Formula; Symmetry; Case; Functional; Remark; Result
Bi2O2Se; I4/mmm, #139; (001) face, anti-ThCr2Si2-type structure, 18.4 Å slab, with a stepped cut in a cell of 3.89 × 7.79 Å, for the Bi atom 1.41 Å below the outermost atom; r2SCAN; "the clean faces are a reconstruction, which may need heat to form; may depend on the slab's thickness"; "q_Bader 1.53 e; closest Bi-O contact 2.214 Å"
WC; P-6m2, #187; (01-12) face, WC-type structure, 16.1 Å thick slab, stepped surface, 5.79 × 5.82 Å cell, one of the two faces, W atom 1.23 Å below the topmost atom; r2SCAN; r2SCAN probably overstates the clean faces' magnetism; "q_Bader 1.54 e; closest W-C contact 2.151 Å"
ZnS; P6_3mc, #186; (0001) face, structure: wurtzite, slab: 18.8 Å, cut: stepped, surface cell: 7.62 × 7.62 Å, cell angle: 60°, site: S on one of the two faces, depth below the outermost atom: 0.73 Å; r2SCAN; may depend on the slab's thickness; "q_Bader -0.89 e; closest S-Zn contact 2.265 Å"
AlSb; F-43m, #216; (111) face, Al atom 1.71 Å beneath the outermost atom on one side of a stepped slab, thickness 21.4 Å, in-plane cell 8.73 Å × 8.73 Å, cell angle 60°; r2SCAN; "the clean faces are a reconstruction, which may need heat to form; may depend on the slab's thickness"; "q_Bader 1.66 e; closest Al-Sb contact 2.695 Å"
BN; F-43m, #216; (100) face, slab thickness 18.0 Å, stepped cleavage surface, lateral cell dimensions 5.11 × 5.11 Å, N at depth 0.50 Å from the uppermost atom; r2SCAN; may depend on the slab's thickness; "q_Bader -2.22 e; closest N-B contact 1.416 Å"